DFT results

Compound & System & Functional & Remark & Segregation energy from a substitutional site in bulk W (negative if bound) (most stable site) [eV] \\
\hline
Re segregant at the Σ3 (111)[1$\bar{1}$0] STGB in bcc W & one solute per 0.70 nm² of boundary area & RPBE & the same calculation in r2SCAN missed its lab check & -0.69 \\